DFT results

formula	space group	functional	result
FeTi2O2(PO4)2	P2_1/c	r²SCAN+U	electron effective mass 7.20 m0
NbCo4In	F-43m	r2SCAN meta-GGA	C_abs/V of a small sphere in water (400–700 nm) 12 μm²/μm³; C_abs/V of a small sphere in water (700–1350 nm) 3.7 μm²/μm³
SbNSe	P21/c	r²SCAN+rVV10	N–N nearest-neighbor distance 1.09 Å; nearest-neighbour bond length d(Sb–Se) 2.55 Å
Sr4In3	R-3	r2SCAN meta-GGA	free-carrier plasma energy without interband screening 2.24 eV; smallest principal Drude plasma energy ħω_p 2.17 eV; lowest bulk plasmon energy 9.95 eV; −Re(ε)/Im(ε) at a wavelength of 633 nm 0.60; solar energy absorption of an opaque layer 37 %; VLT (10 nm film) 40 %
MnNpO4(OH)2	P-1	r2SCAN meta-GGA	convex hull distance ΔE_hull 120 meV/atom; cohesive energy (E_coh) 4.92 eV per atom; calculated density 6.07 g/cc; DFT+SOC formation energy -2.014 eV per atom
Fr2AmO3	Cmc2_1	r2SCAN meta-GGA	effective mass of holes in the c direction 1.6 m0
Au4Zn2Sn3	C2/m	r2SCAN meta-GGA	real part of the relative permittivity at 633 nm -22; imaginary permittivity ε″ at 633 nm 25
Sr4SnSi3	Pmm2	HSE06 hybrid DFT	computed band gap Eg 0.00 eV